Computed values

r2SCAN meta-GGA predicts that the (100) surface of SrMgZnGe2 [I-4m2] (10.9 Å film) has a density of states within about 0.2 eV of the Fermi level of 0.364 states/eV per atom.
vdW-DF-cx predicts that the (010) surface of Mg6InBi5 [P-1] (19.6 Å film) has a density of states within about 0.2 eV of the Fermi level of 0.300 states/eV per atom.
r2SCAN meta-GGA gives hexagonal Ca2Cu2PAs [P-6m2] a density of states within about 0.2 eV of the Fermi level of 0.085 states/eV per atom.
HSE06 hybrid DFT predicts that a (110)-oriented film of ScAuAg (thickness ~7 Å, Cd replacing the outermost Ag atoms) has a density of states within about 0.2 eV of the Fermi level of 0.382 states/eV per atom.
DFT (PBEsol) gives a (110)-oriented tetragonal Ta2WAl surface [P4/mmm] (film 4.7 angstroms in thickness) a density of states within about 0.2 eV of the Fermi level of 0.863 states/eV per atom.
vdW-DF3-opt2 gives a (0001) film of Au3Cu (about 12 Å thick ({0001} on the underlying hexagonal axes), with Zn for the outermost Au) (remark: doubtful) a density of states within about 0.2 eV of the Fermi level of 0.351 states/eV per atom.
DFT (PBEsol) predicts that a (010)-oriented orthorhombic Y6PdCu5 surface [Cmmm] (film 14.6 angstroms in thickness) has a density of states within about 0.2 eV of the Fermi level of 0.763 states/eV per atom.
HISS gives a (100)-oriented tetragonal AuIn8 surface [I4/mmm] (film 14.7 angstroms in thickness) a density of states within about 0.2 eV of the Fermi level of 0.360 states/eV per atom.
HSE06 hybrid DFT predicts that orthorhombic Ca3Ga2Ge2 [Immm] has a density of states within about 0.2 eV of the Fermi level of 0.208 states/eV per atom.
HSE06 hybrid DFT predicts that the (100) surface of BaNiRuGe2 [I-4m2] (6.1 Å film) has a density of states within about 0.2 eV of the Fermi level of 0.271 states/eV per atom.
HSE03 gives monoclinic FePd2Ni6 [C2/m] a density of states within about 0.2 eV of the Fermi level of 0.337 states/eV per atom, a spin polarisation near the Fermi level of -34.71 % and a largest spin moment on one atom of 3.552 μB.
DFT (PBEsol) predicts that the (100) surface of LaCuIn3 [I4mm] (4.5 Å film) (remark: doubtful) has a density of states within about 0.2 eV of the Fermi level of 0.668 states/eV per atom.
DFT-LDA gives a (110)-oriented orthorhombic LaGa4Al surface [Cmcm] (film 8.6 angstroms in thickness) (remark: doubtful) a density of states within about 0.2 eV of the Fermi level of 0.296 states/eV per atom.
DFT (PBEsol) gives trigonal TiMo3Ga2C2 [P3m1] a density of states within about 0.2 eV of the Fermi level of 0.449 states/eV per atom, a shear modulus (Hill average) of 115.6 GPa, a Young's modulus (Hill average) of 289.9 GPa, an elastic constant C11 of 329.7 GPa, an elastic constant C12 of 96.70 GPa and an elastic constant C13 of 151.5 GPa.
DFT (PBEsol) gives the (110) surface of VWMoRu [F-43m] (6.5 Å film) a density of states within about 0.2 eV of the Fermi level of 1.102 states/eV per atom.
r2SCAN meta-GGA gives the (100) surface of NbSiSb [P4/nmm] (5.4 Å film) a density of states within about 0.2 eV of the Fermi level of 0.708 states/eV per atom.
vdW-DF2 predicts that a (101)-oriented tetragonal Ag3Cu7 surface [P4/mmm] (film 8.4 angstroms in thickness) has a density of states within about 0.2 eV of the Fermi level of 0.315 states/eV per atom.
r2SCAN meta-GGA predicts that a (110)-oriented tetragonal Ti2CoCu surface [P4mm] (film 4.3 angstroms in thickness) has a density of states within about 0.2 eV of the Fermi level of 0.922 states/eV per atom, a largest spin moment on one atom of 1.302 μB and a spin polarisation near the Fermi level of 1.39 %.
rMS-RPBEl gives Ag2CuInSe4 [I-42m] a density of states within about 0.2 eV of the Fermi level of 0.501 states/eV per atom.
r2SCAN meta-GGA predicts that a (100)-oriented tetragonal SrRuSn3 surface [I4mm] (film 7.2 angstroms in thickness) has a density of states within about 0.2 eV of the Fermi level of 0.726 states/eV per atom.
HSE06 hybrid DFT predicts that a (001)-oriented tetragonal TaPt2 surface [I4/mmm] (film 12.6 angstroms in thickness) has a density of states within about 0.2 eV of the Fermi level of 0.401 states/eV per atom.
mBEEF gives hexagonal Y3PdAl3Si2 [P-62m] a density of states within about 0.2 eV of the Fermi level of 0.381 states/eV per atom.
r2SCAN+SOC gives hexagonal ZrAuCu [P-6m2] a density of states within about 0.2 eV of the Fermi level of 0.574 states/eV per atom and a mean Fermi velocity of 4.625 10⁵ m/s.
r2SCAN meta-GGA predicts that the (110) surface of La4Ag3Cu [P4/mmm] (13.1 Å film) (remark: doubtful) has a density of states within about 0.2 eV of the Fermi level of 0.925 states/eV per atom.